(001) PdAu2Al6 surface (Immm, #71), 6.3 Å film; r²SCAN; workfunction 4.58 eV
Au3Cu2 (Fmmm, #69); SevenNet-0 (machine-learned potential); K0 140 GPa
Ga3AlSb4 (P-4m2), Cd substituting for Ga (site 1 of 2), 1 in 12; LDA (remark: doubtful: it includes the strain energy of another functional's geometry); substitution energy E_sub 0.77 eV
AgSn2Se3 (Immm, #71); r²SCAN-L; density of states within about 0.2 eV of the Fermi energy 0.358 states/eV per atom